Calculated properties

crystal & space group & system & method & remark & result \\
\hline
Ru2Si & Pnma & 0.2 at.% excess Ru & PBEsol + dilute-defect thermodynamics & the same calculation in r2SCAN missed its lab check on diffusion in compounds & effective diffusion activation energy along [100] at 300 °C, Ru vacancy mechanism, sum of formation and migration energies 3.95 eV; effective diffusion activation energy along [100] at 300 °C, Si vacancy mechanism, sum of formation and migration energies 4.54 eV \\
RuSi & Pm-3m & off-stoichiometric, +0.2 at.% Si & RPBE + dilute-defect thermodynamics & the same calculation in r2SCAN missed its lab check on diffusion in compounds & Q_eff (E_f + Em) for diffusion via Ru vacancies at 300 °C 3.65 eV; Q_eff (E_f + Em) for diffusion via Si vacancies at 300 °C 3.09 eV; effective activation energy for diffusion via the Ru antisite-vacancy pair at 300 °C (formation + migration) 8.42 eV; effective diffusion activation energy at 300 °C, divacancy mechanism, including formation and migration terms 3.72 eV \\